First-principles data

Rh5Cu in P4/mmm, at 16 GPa
functional: HSE06
density of states within about 0.2 eV of the Fermi level: 0.842 states/eV per atom

Mg1 O6 Rh2 in P-31m
functional: HSE06
density of states within about 0.2 eV of the Fermi level: 0.422 states/eV per atom
shear modulus (Hill average): 68.24 GPa
Young's modulus (Hill average): 175.7 GPa
elastic constant C11: 264.7 GPa
elastic constant C12: 119.7 GPa
elastic constant C13: 96.18 GPa

Al1 Cd1 In1 Sc1 in Pmmm
functional: r2SCAN
density of states within about 0.2 eV of the Fermi level: 0.324 states/eV per atom

Ti4InC2S in P-6m2
functional: PBEsol
density of states within about 0.2 eV of the Fermi level: 0.282 states/eV per atom
shear modulus (Hill average): 121.6 GPa
Young's modulus (Hill average): 290.9 GPa
elastic constant C11: 330.4 GPa
elastic constant C12: 77.14 GPa
elastic constant C13: 80.11 GPa

Mg2 Si2 Y1 in P4/mmm, +1.6% biaxial strain in the (001) plane
functional: SCAN
density of states within about 0.2 eV of the Fermi level: 0.309 states/eV per atom

Mo1 Nb4 in I4/m, -1% biaxial strain in the (001) plane
functional: HSEsol
density of states within about 0.2 eV of the Fermi level: 0.962 states/eV per atom

ScFe in Pm-3m
functional: r2SCAN
density of states within about 0.2 eV of the Fermi level: 1.485 states/eV per atom
mean Fermi velocity: 3.007 10⁵ m/s
spin polarisation near the Fermi level: -65.27 %
largest spin moment on one atom: 2.645 μB

Ge1 Si1 Ti1 in Imm2
functional: HISS
density of states within about 0.2 eV of the Fermi level: 0.320 states/eV per atom
mean Fermi velocity: 8.526 10⁵ m/s

Ge1 Pb1 Te4 in I422
functional: HSE06
density of states within about 0.2 eV of the Fermi level: 0.092 states/eV per atom

Hf4 N2 P1 Sn1 in P-6m2
functional: HISS
density of states within about 0.2 eV of the Fermi level: 0.228 states/eV per atom

Ge1 Ni7 in Fm-3m, +3.6% biaxial strain in the (001) plane, other dimensions held
functional: MS1
density of states within about 0.2 eV of the Fermi level: 0.856 states/eV per atom
spin polarisation near the Fermi level: -61.08 %
largest spin moment on one atom: 0.978 μB

Au4 Lu1 in I4/mmm
functional: vdW-DF-cx
density of states within about 0.2 eV of the Fermi level: 0.377 states/eV per atom